{"formula": "AlN(10-10) fully covered with Al-NH2 and N-H groups (one NH2 per top Al, one H per top N)", "case": "surface N atom (bonded to Al, and to W of the adsorbate; accepting an H bond from N; level with the adsorbate-free surface's top heavy atom) beside the adsorbed product of the step N-H* + WF6 → N-WF5* + HF, surface coverage 1.08 nm⁻²", "xc": "r2SCAN on r2SCAN+rVV10 geometries", "remark": "the product may have lower forms", "Bader charge of N (ground state) [e]": -1.47, "Bader charge of N (with the core hole, counting its charge) [e]": -1.21}
{"formula": "thermal ALD of RuAl on Al-terminated RuAl(100) from Ru(acac)3, then Al(C2H5)3", "case": "doses: 10 Pa for 2 s then 100 Pa for 10 s, with 5 s purges, acac: acetylacetonate", "xc": "a mean-field microkinetic model on rev-vdW-DF2 (worse than guessing on published processes)", "remark": "this model missed its lab check; the model has no sink for the precursor's carbon, so any that stays limits growth; saturation is unsure, as dense layers rebuild the surface; the cycles deposit an excess of the co-reactant's metal, off the film's composition; the amount may depend on the film's assumed reach; the co-reactant alone keeps depositing its own metal", "net Al growth per cycle (400 °C) [atoms/nm²]": 500000, "net Ru growth per cycle (400 °C) [atoms/nm²]": 4.0}
{"formula": "CH3C(CH2)(CH3)N adsorbed on Mo(110)", "xc": "RPBE//rev-vdW-DF2", "remark": "the same calculation in rev-vdW-DF2 missed its lab check", "formation energy (against CH4(g), NH3(g) and H2(g)) [eV]": 3.08}
{"formula": "amorphous In-Ga-Zn oxide (In:Ga:Zn = 5:1:6)", "case": "O atom (bonded to 2 In and 2 Zn; 3.48 Å from the defect) at an O vacancy (charge +2; the missing O was bonded to 1 In, 1 Ga and 2 Zn; nearest metals In at 2.2 Å, Zn at 2.6 Å, Zn at 2.8 Å, Ga at 2.9 Å and Zn at 3.0 Å)", "xc": "HSE06 on r2SCAN geometries", "remark": "such values missed their lab check; a learned potential made the glass; the structure isn't a minimum in HSE06", "quadrupole coupling C_Q of ¹⁷O [MHz]": 1.47}
{"formula": "gas-phase reaction ScCp2(NHtBu) → ScCp2 + NHtBu", "xc": "PBE0-D3(BJ)", "remark": "not checked against measurements", "bond dissociation enthalpy at 298 K [kJ/mol]": 333.5, "reaction entropy at 298 K and 1 bar [J/(mol K)]": 214}
{"formula": "TiN(111) with a complete O monolayer at the would-be N positions and 1/3 ML of H bound to O", "case": "C atom (in C4HF5, which has no bond to the surface; bonded to H and 2 C) of reacted hexafluorobutadiene (split into C4HF5 (with H from the slab, with no bond to the surface) and HF (with H from the slab, with no bond to the surface)), surface coverage 1.08 nm⁻²", "xc": "r2SCAN ΔSCF on r2SCAN+rVV10 geometries", "remark": "not checked against measurements; an idealized termination; other products may be lower; a charge-transfer final state, so the main line may lie higher", "core-level C 1s binding-energy shift (relative to C bonded to 2 C and F in gaseous C4F6, after adding the adsorbate-free surface's work function) [eV]": -5.68, "final-state (screening) part of the C 1s shift (relative to C bonded to 2 C and F in gaseous C4F6, after adding the adsorbate-free surface's work function) [eV]": -1.48}
{"formula": "underdense amorphous InGaZnO4 of density 5.24 g/cm³", "case": "14 O atoms (those within 4 Å of the defect) at an O vacancy holding two H (charge 0; as two H on metals; the missing O was bonded to 1 In, 1 Ga and 1 Zn; nearest metals Ga at 1.7 Å, Zn at 1.8 Å, In at 2.7 Å, Zn at 2.8 Å and In at 3.5 Å)", "xc": "r2SCAN meta-GGA", "remark": "not checked against measurements; a learned potential made the glass", "mean initial-state O 1s binding-energy shift (relative to the same atoms without the defect) [eV]": -0.01}
{"formula": "wurtzite beryllium oxide", "sg": "P6_3mc, no. 186", "case": "antimony dopant on a beryllium site, charge state +1, free-carrier scattering neglected, defect concentration 1 × 10²⁰ cm⁻³, directionally averaged", "xc": "PBEsol (partly with r2SCAN force constants) + T-matrix and Boltzmann transport", "remark": "the same calculation in r2SCAN missed its lab check on dopants that give free carriers", "lattice thermal conductivity at 300 K (with only the defect's mass change) [W/(m K)]": 184}
{"formula": "gaseous In(O)H⁻", "case": "doublet, anion of: hydridooxoindium", "xc": "ωB97X-D3(BJ)", "zero-point energy [eV]": 0.149}
{"formula": "Co(0001) with adsorbed CH3CH2C(O)CCHCHC", "xc": "rev-vdW-DF2", "net Bader charge on the adsorbate [e]": -1.40, "work function change on adsorption (one adsorbate per 0.85 nm²) [eV]": -0.97, "highest harmonic wavenumber of the adsorbate [cm-1]": 3050}
{"formula": "(NH2 + H)/Si(100)-(2×1) (one pair on each dimer, every NH2 on the same side of the row)", "case": "etch step (*Si)2(*SiH)Si(NH2) + HF(g) → (*Si)2(*SiH)SiF + NH3(g) (HF replacing NH2), simulation cell of 1.18 nm²", "xc": "rev-vdW-DF2//r2SCAN+rVV10", "remark": "r2SCAN+rVV10 missed its lab check on barriers", "activation barrier (from the adsorbed state) [eV]": 0.33, "transition-state energy (relative to the separated reactants) [eV]": -0.44, "reverse barrier (from the adsorbed products) [eV]": 0.67}
{"formula": "two-atom system of uncharged Ga and As in free space", "case": "lowest-energy electronic solution found, vs. two non-interacting atoms", "xc": "scalar-relativistic Hartree-Fock", "remark": "not checked against measurements", "interaction energy (1.2 Å apart) [eV]": 42.89, "interaction energy (1.3 Å apart) [eV]": 28.16, "interaction energy (1.4 Å apart) [eV]": 18.60, "interaction energy (1.5 Å apart) [eV]": 12.25, "interaction energy (1.6 Å apart) [eV]": 8.033, "interaction energy (1.8 Å apart) [eV]": 2.987}